Calculated properties

crystal; space group; system; theory; result
Ba₂ZrTiO₆; P4/mmm, #123; -; PBE; "cell parameter a 5.823 Å; c-axis lattice parameter 4.154 Å; theoretical density 6.010 g/cm3; mean NN distance 2.203 Å; average distance between Ti and its 6 nearest neighbours 2.022 Å"
Ge₃C; P3m1, #156; antimony replacing germanium (Sb_Ge) (next to 4 Ge), 1 out of 27; PBE; mean density of states in a window of roughly ±0.4 eV centred on E_F 0.226 states/eV per atom